Compound; Symmetry; System; Functional; Remark; Fermi contact term for ⁶⁹Ga [MHz]; Axial hyperfine coupling constant b of ⁶⁹Ga (with A∥ = a + 2b) [MHz]
gallium phosphide; -; (V_Ga–V_P) defect complex, charge -1, spin 1/2, about Cs symmetry, nucleus: Ga with 3 P at 2.31 to 2.32 Å, 4.21 Å from the atom with the most spin; PBEsol on HSE06 geometries; "this charge is never the stable one; the isotropic part lacks core polarization"; 48.7; 27.2
gallium nitride; -; (B_Ga–N_i) defect complex, charge +1, spin 1, about Cs symmetry, nucleus: Ga with 4 N at 1.93 to 1.96 Å, 4.27 Å from the atom with the most spin, mean of 2 alike; r²SCAN on HSE06 geometries; "the isotropic part lacks core polarization; in a test radical the isotropic part was over 25% off the all-electron value"; 23.5; 2.21
β-gallium oxide; C2/m; O_i center, charge +1, spin 1/2, about C1 symmetry, nucleus: Ga with 6 O at 1.90 to 2.03 Å, 2.0 Å from the atom with the most spin; PBEsol on HSE06 geometries; the isotropic part lacks core polarization; -11.1; 2.49
IGZO; P2/m; (Mg_Zn–O_i) defect complex, Ga and Zn ordered in rows, charge +1, spin 1/2, about Cs symmetry, nucleus: Ga with 5 O at 1.87 to 2.14 Å, 4.49 Å from the atom with the most spin, mean of 2 alike; PBEsol on HSE06 geometries; the isotropic part lacks core polarization; -7.05; 0.72
c-indium oxide; -; Ga_In center, charge +1, spin 1/2, on the In site with 6 O at a mean 2.18 Å, about C1 symmetry, nucleus: Ga with 6 O at 1.97 to 2.13 Å, part of the defect, 2.13 Å from the atom with the most spin; PBEsol on HSE06 geometries; the isotropic part lacks core polarization; -41.6; -0.47
gallium arsenide; -; (N_As–V_Ga) defect complex, charge -1, spin 1, about Cs symmetry, nucleus: Ga with 4 As at 2.44 to 2.47 Å, 2.44 Å from the atom with the most spin, mean of 2 alike; r²SCAN on HSE06 geometries; "the isotropic part lacks core polarization; in a test radical the isotropic part was over 25% off the all-electron value"; -18.7; 1.77